DFT results

HSE06 gives Cs₄TlI₄Cl (space group I4) a theoretical minimum direct band gap of 4.682 eV.
r2SCAN predicts that Sc₂ZnGa (space group P4/mmm) has a N(E) within ~0.2 eV of EF of 0.607 states/eV per atom, a ⟨vF⟩ of 3.852 10⁵ m/s, a direction-averaged Drude plasma frequency of 3.953 eV, a free-carrier plasma energy in the ab plane of 3.952 eV, a c-axis Drude plasma frequency of 3.954 eV and an orientationally averaged ρλ figure of merit of 14.29 10⁻¹⁶ Ω m².
GFN1-xTB (tight binding) gives B₄PAs₂Sb (space group Pmm2) a Debye characteristic temperature from elastic data of 646.6 K.
PBEsol gives ordered ScTe₀.₅Se₀.₅ (space group P6̄m2) (+4.5% uniaxial strain along [0001]) a basal-plane resistivity due to electron-phonon scattering at 300 K of 50.15 μΩ-cm, an e-ph resistivity at 300 K (I ∥ c) of 43.37 μΩ-cm, a λe-ph of 0.413 and an electron MFP at 300 K of 3.847 nm.
HSE06 gives Mg₃Zn₂Se₂Te₃ (space group Imm2) a theoretical electronic band gap of 2.6 eV.
HSE06 predicts that Sc₅InYN₇ (space group R3m) has a conduction-band effective mass of 0.37 m_0.
r2SCAN predicts that cubic antiperovskite Sr₃GeO has a formation enthalpy of -1.6 eV/atom.
HSE06 gives Si2GeSn (space group Cm) (-1.5% uniaxial strain along [010]) a mean atomic volume of 25 Å3/atom.
HSE06 predicts that Ca₂La₄CoNi₃ (space group Cm) (+1% biaxial strain in the (001) plane) has a theoretical electronic band gap of 0.0 eV.
r2SCAN predicts that TaTiGe (space group P6̄2m) (remark: doubtful) has an electrical resistivity at 300 K of 133 μΩ-cm.
PBEsol predicts that Li3BN2 (space group P42/mnm) (at 10 GPa) has a theoretical electronic band gap of 3.6 eV.
r2SCAN gives Hf2Ge (space group I4/mcm) an a-axis length of 6.607 angstrom, a c lattice constant of 5.276 angstrom, a theoretical density of 12.39 g/cm3, a ⟨dNN⟩ of 2.763 angstrom, a minimum first-shell distance around Hf of 2.825 angstrom and a maximum distance from Hf to its first-shell neighbors of 3.534 angstrom. Experiment gives Hf2Ge (I4/mcm) a = 6.574, c = 5.361 Å (CuAl2 type).